* intermetallic YNiAl2 (Cmcm): PBE volume 17.9 Å³ per atom